Computed values

r2SCAN predicts that Sb_Ga in GaAs (q = +1, 1 unpaired spin) has a distance from Sb to As (the nearest As) of 2.67 Å, a stretching force constant between Sb and As (the nearest As) of 5.6 eV/Å², a distance from Sb to As (the 2nd to 4th nearest As) of 2.69 Å and a stretching force constant between Sb and As (the 2nd to 4th nearest As) of 4.7 eV/Å².